DFT results

Ac(NO3)2Br in C2/c, no. 15 was studied in r2SCAN, where its volume equals 16.0 Å³ per atom.
cotunnite-type MnF2 in Pnma, no. 62 was studied in r2SCAN+U, where its field gradient Vzz (Mn) equals -1.05 ×10²¹ V/m², its field gradient's asymmetry (Mn) equals 0.57, its quadrupole coupling size (Mn) equals 8.35 MHz and its highest NQR line (Mn) equals 2.37 MHz.
Within r2SCAN+rVV10, CsHfCl14 in P1, no. 1 is found to have a mean Bader charge (Cs) of 0.89 e, a mean Bader charge (Hf) of 2.48 e and a mean Bader charge (Cl) of -0.24 e.
Ag2CdSnSe2S2 in Fmm2, no. 42 was studied in r2SCAN+rVV10 shifted to the HSE06 gap, where its refractive index at 589 nm (along a) equals 2.67, its refractive index at 589 nm (along b) equals 2.81 and its refractive index at 589 nm (along c) equals 2.96.
CeRh in Cmcm, no. 63 was studied in r2SCAN, where its absorption of a small sphere in water (400 to 700 nm) equals 9.8 μm²/μm³ and its absorption of a small sphere in water (700 to 1350 nm) equals 4.5 μm²/μm³.
Within r2SCAN, Ba2Au4GaSn3 in P-4m2, no. 115 is found to have a quadrupole coupling size (Ga) of 13.8 MHz and a highest NQR line (Ga) of 6.90 MHz.
ZrTiMo in Imma, no. 74 was studied in r2SCAN, where its states at the Fermi level equals 1.14 per eV per atom.
Within r2SCAN+rVV10, C11H12N2O in P21, no. 4 is found to have a field gradient Vzz (O) of -15.2 ×10²¹ V/m², a field gradient's asymmetry (O) of 0.20, a quadrupole coupling size (O) of 9.42 MHz and a highest NQR line (O) of 2.80 MHz.